Computed values

At the HSE06 + spin-orbit coupling level, BiSb$_3$Te$_6$ in R-3m shows a largest eigenvalue of the hole effective mass tensor of 0.34 m₀, a hole density-of-states effective mass of 0.54 m₀ and a hole effective density of states (Nv) at 300 K of 9.8e+18 cm^-3. At the r2SCAN level, Cs2LiAlH6 in P-3m1 shows a formation energy relative to the convex hull of 0.0 meV per atom, a cohesive energy per atom of 2.44 eV atom⁻¹ and a crystal density of 3.13 g/cc. According to r2SCAN+rVV10, C$_6$H$_6$O$_5$S in P2$_1$/c has an n-type DOS effective mass of 7.3 m₀, a CB effective density of states at 300 K of 4.9e+20 cm^-3, an energy distance from the lowest conduction band to the next of 0.00 eV, a m$_h$* of 5.8 m₀, a hole density-of-states effective mass of 5.3 m₀ and a hole effective density of states (Nv) at 300 K of 3e+20 cm^-3. At the r2SCAN level, Nb$_2$BaLi$_2$O$_7$ in C2/m shows a first-neighbor distance r(Nb–O) of 1.85 Å, a first-neighbor distance r(Li–O) of 2.05 Å and a first-neighbor distance r(Ba–O) of 2.83 Å. According to r2SCAN+rVV10 shifted to the HSE06 gap, ZrCs$_2$Cl$_8$ in C2/m has a refractive index n in the crystallographic c direction at λ = 589 nm of 1.72, an index of refraction for b-polarized light (589 nm) of 1.73 and a n(589 nm) for E ⊥ bc of 1.94. At the r2SCAN+rVV10 level, NpBr$_4$Cl$_2$ in P-1 shows an n-type DOS effective mass of 13 m₀, a CB effective density of states at 300 K of 1.2e+21 cm^-3, a ΔE to next CB (same spin) of 0.01 eV, a m$_h$* of 4.0 m₀, a hole density-of-states effective mass of 5.3 m₀ and a hole effective density of states (Nv) at 300 K of 3.1e+20 cm^-3. According to r2SCAN, V$_2$ScB$_6$ in P6/mmm has a bulk modulus B$_0$ of 220 GPa. According to r2SCAN, Al$_3$Ga$_2$Hf in P-4m2 has a Drude plasma frequency of 4.88 eV, an rms band velocity at the Fermi level of 7.52 ×10⁵ m/s, a product of resistivity and mean free path of 18.2 ×10⁻¹⁶ Ω m², a smallest principal plasma frequency of 4.06 eV, a maximum plasma energy ħω_p of 5.25 eV and a product of resistivity and electron mean free path along the most favourable axis of 16.0 ×10⁻¹⁶ Ω m². At the r2SCAN level, Au$_4$AgMg$_3$ in P4/mmm shows a shear elastic modulus of 23.2 GPa, a Young's modulus (Y) of 64.7 GPa, a negative ratio of transverse to axial strain of 0.39, a crystal density of 11.5 g/cc, a bulk modulus of 99.4 GPa and a universal anisotropy index A^U of 12. At the r2SCAN+U level, SnHfMnO$_6$ in P4$_2$nm shows a bulk modulus B$_0$ of 221 GPa. At the r2SCAN+U level, InUCl4 in C2/c shows an electron effective mass at 10° from c* of 3.3 m₀, an effective mass of electrons along the crystallographic b axis of 4.5 m₀ and an electron effective mass along a direction 10° from [100] of 5.9 m₀. At the r2SCAN level, Co$_2$LaAs$_2$ in I4/mmm shows a zz component of the La electric-field-gradient tensor in its principal axis system of -2.29 ×10²¹ V/m², an EFG asymmetry parameter η at the La site of 0.00, a La quadrupolar coupling constant C$_Q$ (absolute value) of 11.4 MHz, a highest-frequency La NQR line of 2.44 MHz, a zz component of the Co electric-field-gradient tensor in its principal axis system of -3.14 ×10²¹ V/m² and an EFG asymmetry parameter η at the Co site of 0.00.